Computed values

Formula	Space group	Method	Remark	Formation energy referenced to the P21/m phases of BaAuSi2P3 and SrAuSi2P3 [meV/atom]
Au2SrBaSi4P6	No. 6	optB88-vdW	doubtful: it includes the strain energy of another functional's geometry	2.403